DFT results

ZrTi2O (space group No. 65)
functional: SevenNet-l3i5 (machine-learned potential)
atomic volume: 15.0 Å^3/atom